Q: What does r2SCAN give for a neutral Tl monovacancy in Ho<sub>5</sub>Tl<sub>3</sub> [P6<sub>3</sub>/mcm] (remark: 4f moments left out)?
A: The change in net magnetic moment per vacancy is 0.00 Bohr magnetons.

Q: What does r2SCAN+rVV10 give for a neutral Cd vacancy in Ag2CdSnTe4 [I-42m]?
A: The change in net magnetic moment per vacancy is 0.00 Bohr magnetons.

Task: estimate the r2SCAN result for a neutral O monovacancy in Sc<sub>3</sub>InO<sub>2</sub> [Pmmn].
Answer: change in net magnetic moment per vacancy 0.00 Bohr magnetons

Task: estimate the HSE06 result for a neutral O monovacancy in Ga<sub>2</sub>Al<sub>4</sub>O<sub>9</sub> [C2/m].
Answer: change in net magnetic moment per vacancy 0.00 Bohr magnetons

Q: What does r2SCAN give for a neutral Bi vacancy in BiScS3 [R3c]?
A: The change in net magnetic moment per vacancy is 1 Bohr magnetons.

Task: estimate the r2SCAN result for a neutral Sn monovacancy in Ca<sub>2</sub>Pd<sub>2</sub>Sn [C2/c].
Answer: change in net magnetic moment per vacancy 0.00 Bohr magnetons

Task: estimate the r2SCAN+rVV10 result for a neutral Ge vacancy in Ag2HgGeTe4 [I-4].
Answer: change in net magnetic moment per vacancy 0.00 Bohr magnetons

Q: What does r2SCAN give for a neutral N monovacancy in SrHfN<sub>2</sub> [P4/nmm]?
A: The change in net magnetic moment per vacancy is 0.00 Bohr magnetons.

Q: What does r2SCAN give for a neutral In vacancy in Hf2InN [P63/mmc]?
A: The change in net magnetic moment per vacancy is 0.00 Bohr magnetons.

Task: estimate the r2SCAN result for a neutral O monovacancy in BaSi<sub>2</sub>O<sub>5</sub> [Pnma].
Answer: change in net magnetic moment per vacancy 0.00 Bohr magnetons

Task: estimate the r2SCAN result for a neutral Cu monovacancy in BaCu<sub>2</sub>SnSe<sub>4</sub> [Ama2].
Answer: change in net magnetic moment per vacancy 0.00 Bohr magnetons

Task: estimate the r2SCAN result for the neutral point defect V_O in santarosaite (CuB2O4).
Answer: change in net magnetic moment per vacancy -0.96 Bohr magnetons

Q: What does r2SCAN give for a neutral N monovacancy in Ti<sub>4</sub>GeN<sub>3</sub> [P6<sub>3</sub>/mmc]?
A: The change in net magnetic moment per vacancy is 0.00 Bohr magnetons.

Task: estimate the r2SCAN result for a neutral O monovacancy in pyrochlore La<sub>2</sub>Hf<sub>2</sub>O<sub>7</sub>.
Answer: change in net magnetic moment per vacancy 0.00 Bohr magnetons

Q: What does r2SCAN give for a neutral Mg vacancy in chalcopyrite MgSiAs2 [I-42d]?
A: The change in net magnetic moment per vacancy is 0.00 Bohr magnetons.

Q: What does r2SCAN give for a neutral Al monovacancy in YAg<sub>2</sub>Al<sub>3</sub> [P6/mmm]?
A: The change in net magnetic moment per vacancy is 0.00 Bohr magnetons.

Task: estimate the r2SCAN result for a neutral Zn monovacancy in ecandrewsite (ZnTiO<sub>3</sub>).
Answer: change in net magnetic moment per vacancy 0.00 Bohr magnetons

Q: What does r2SCAN give for a neutral S monovacancy in Er<sub>7</sub>PtS<sub>5</sub> [Cmcm] (remark: 4f moments left out)?
A: The change in net magnetic moment per vacancy is 0.00 Bohr magnetons.

Task: estimate the r2SCAN result for a neutral O vacancy (V_O) in double perovskite Ba2CoO6W.
Answer: change in net magnetic moment per vacancy 0.02 Bohr magnetons

Task: estimate the r2SCAN+rVV10 result for a neutral Se monovacancy in ordered CdSe<sub>0.2</sub>S<sub>0.8</sub> [R3m].
Answer: change in net magnetic moment per vacancy 0.00 Bohr magnetons

Q: What does r2SCAN+rVV10 give for a neutral S monovacancy in β-CsBiS<sub>2</sub>?
A: The change in net magnetic moment per vacancy is 0.00 Bohr magnetons.

Q: What does r2SCAN give for a neutral N monovacancy in YN [F-43m]?
A: The change in net magnetic moment per vacancy is 0.99 Bohr magnetons.

Task: estimate the PBEsol result for a neutral O monovacancy in KPbVO<sub>4</sub> [Pnma].
Answer: change in net magnetic moment per vacancy 0.00 Bohr magnetons

Task: estimate the r2SCAN result for a neutral N vacancy in La2GaN [Cmcm].
Answer: change in net magnetic moment per vacancy 0.00 Bohr magnetons

Task: estimate the r2SCAN result for a neutral S monovacancy in RbBaTaS<sub>4</sub> [Pnma].
Answer: change in net magnetic moment per vacancy 0.00 Bohr magnetons

Task: estimate the r2SCAN result for a neutral Bi monovacancy in α-NaFeO2-type KBiS<sub>2</sub>.
Answer: change in net magnetic moment per vacancy 1 Bohr magnetons

Q: What does r2SCAN give for a neutral Pt monovacancy in PtAsS [P2<sub>1</sub>3]?
A: The change in net magnetic moment per vacancy is 0.00 Bohr magnetons.

Q: What does r2SCAN give for a neutral O monovacancy in AlTaO<sub>4</sub> [Pbcn]?
A: The change in net magnetic moment per vacancy is 0.00 Bohr magnetons.

Task: estimate the r2SCAN result for a neutral N monovacancy in YHfZr<sub>2</sub>N<sub>4</sub> [Cmmm].
Answer: change in net magnetic moment per vacancy 0.00 Bohr magnetons

Task: estimate the r2SCAN result for a neutral In vacancy in In2HfS3 [P21/m].
Answer: change in net magnetic moment per vacancy 0.00 Bohr magnetons

Task: estimate the r2SCAN result for a neutral Zr monovacancy in ZrAu<sub>4</sub> [Pnma].
Answer: change in net magnetic moment per vacancy 0.00 Bohr magnetons

Q: What does r2SCAN give for a neutral Zr monovacancy in half-Heusler ZrNiSn?
A: The change in net magnetic moment per vacancy is 2 Bohr magnetons.